Pt$_2$MoSi$_2$Ge(010) [Pmc2$_1$, No. 26], 9.3 Å film by DFT-HSE06 (remark: doubtful: it includes the strain energy of another functional's geometry) -> surface formation energy 2.7 J/m2
ZnMg$_3$Ca$_2$(10$\bar{1}$0) [P6$_3$/mmc, No. 194], 15.9 Å film by MACE-MPA-0 (machine-learned potential) -> surface formation energy 0.6 J/m2
CoAu2Zn5 [I4/mmm], (100) surface, 3.9 Å film by DFT-r2SCAN -> surface formation energy 1.0 J/m2
CuYSrS$_3$(010) [P2$_1$/m, No. 11], 7.7 Å film by r²SCAN+D3(BJ) (remark: doubtful: it includes the strain energy of another functional's geometry) -> surface formation energy 1.0 J/m2
CoCuSn2 [P-3m1], (10-10) surface, 13.8 Å film by DFT-PBEsol -> surface formation energy 1.2 J/m2
Al$_3$Ga$_2$P$_5$(100) [C2, No. 5], 8.6 Å film by DFT-HSE06 -> surface formation energy 1.6 J/m2
Ba5CaMg4 [P4/mmm], (101) surface, 4.2 Å film by DFT-r2SCAN -> surface formation energy 0.5 J/m2
PdV$_4$(100) [Fmmm, No. 69], 9.2 Å film by MEAM (force field) -> surface formation energy 2.5 J/m2
AlZnCa(100) [Imm2, No. 44], 9.0 Å film by BLYP (remark: doubtful: it includes the strain energy of another functional's geometry) -> surface formation energy 0.9 J/m2
PdAg$_2$F$_4$(010) [P2$_1$/c, No. 14], 13.1 Å film by OFR2 (remark: doubtful: it includes the strain energy of another functional's geometry) -> surface formation energy 0.5 J/m2
SrCaNCl [R3m], (11-20) surface, 7.5 Å film by DFT-PBEsol -> surface formation energy 0.8 J/m2
MgNi5P2 [Immm], (010) surface, 15.9 Å film by DFT-PBEsol -> surface formation energy 1.9 J/m2